Benchmark for stumpflite (PtSb)

Melting point
- calculated, DFT-PBEsol: 1212 K
- experiment: 1319 K (incongruent)
- experiment: 1050 °C, or 1323 K (incongruent)